(CH3)3CNH2/Mo(110); detailed balance with unit sticking on optB88-vdW//rev-vdW-DF2 (remark: the same calculation in rev-vdW-DF2 missed its lab check on binding energies); log10 of the desorption rate constant in s⁻¹ (200 °C) 2.7; log10 of the desorption rate constant in s⁻¹ (300 °C) 5.1; log10 of the desorption rate constant in s⁻¹ (400 °C) 6.8